* HfPtSi (space group P-62m): DFT-PBEsol (remark: without LO-TO splitting) ω_max(Γ) 382 cm^-1
* WC (space group Fm-3m, no. 225), constrained to the TaC lattice: BLYP (remark: without LO-TO splitting) ω_max(Γ) 246 cm^-1
* MgSn5Te6 (space group C2/m, no. 12): MACE-MPA-0 (machine-learned potential) (remark: without LO-TO splitting) ω_max(Γ) 148 cm^-1
* Pd5Si3 (space group Cmmm, no. 65): PET-OMat-S (machine-learned potential) (remark: without LO-TO splitting) ω_max(Γ) 376 cm^-1
* TiSiC2 (space group P-4m2, no. 115): PET-MAD-S 1.6 (machine-learned potential) (remark: without LO-TO splitting) ω_max(Γ) 747 cm^-1
* Cs2TeO2F4 (space group I4/mmm, no. 139): SevenNet-l3i5 (machine-learned potential) (remark: without LO-TO splitting) ω_max(Γ) 789 cm^-1
* AgZn5 (space group F-43m, no. 216): DFT-PBEsol (remark: without LO-TO splitting) ω_max(Γ) 330 cm^-1
* Sn3Zn3Se5Te (space group P4mm): PET-OMAD-S (machine-learned potential) (remark: without LO-TO splitting) ω_max(Γ) 203 cm^-1
* Sr2PdAg (space group Fm-3m, no. 225): MACE-MPA-0 (machine-learned potential) (remark: without LO-TO splitting) ω_max(Γ) 114 cm^-1
* Co3Pd2Fe3 (space group P3m1, no. 156): MACE-MPA-0 (machine-learned potential) (remark: without LO-TO splitting) ω_max(Γ) 230 cm^-1
* TiTa4Fe5 (space group P4/mmm, no. 123): DFT-PBEsol (remark: without LO-TO splitting) ω_max(Γ) 288 cm^-1
* Ba3Ag2Bi4 (space group C2/m, no. 12): DFT-HSE06 (remark: without LO-TO splitting) ω_max(Γ) 138 cm^-1
* Be2SnPbBi4 (space group I-4, no. 82): PET-OMAD-S (machine-learned potential) (remark: without LO-TO splitting) ω_max(Γ) 460 cm^-1
* Sc3Ru2Pt (space group P4/mmm): MACE-MPA-0 (machine-learned potential) (remark: without LO-TO splitting) ω_max(Γ) 281 cm^-1
* YbRuO3 (space group Pnma): MACE-MPA-0 (machine-learned potential) (remark: without LO-TO splitting) ω_max(Γ) 611 cm^-1
* Ag4In3 (space group I4/mmm): MACE-MPA-0 (machine-learned potential) (remark: without LO-TO splitting) ω_max(Γ) 135 cm^-1
* Ti5Co6Cu (space group Immm, no. 71): DFT-PBEsol (remark: without LO-TO splitting) ω_max(Γ) 317 cm^-1
* CdBe2ZnS4 (space group P3m1): DFT-PBEsol (remark: without LO-TO splitting) ω_max(Γ) 618 cm^-1
* La3Sb2Te (space group P-3m1): DFT-HSE06 (remark: without LO-TO splitting) ω_max(Γ) 147 cm^-1
* SrAlB2O6 (space group R-3): MACE-MPA-0 (machine-learned potential) (remark: without LO-TO splitting) ω_max(Γ) 1099 cm^-1
* Pb3Hg2S5 (space group I4/mmm, no. 139): MACE-MPA-0 (machine-learned potential) (remark: without LO-TO splitting) ω_max(Γ) 271 cm^-1
* C4H12I4N2 (space group P-1): DFT-r2SCAN (remark: without LO-TO splitting) ω_max(Γ) 3237 cm^-1
* CaNi3SiGe3O12 (space group R-3, no. 148): PET-OMat-S (machine-learned potential) (remark: without LO-TO splitting) ω_max(Γ) 712 cm^-1
* YCo2Al2 (space group I4/mmm, no. 139): DFT-PBEsol (remark: without LO-TO splitting) ω_max(Γ) 352 cm^-1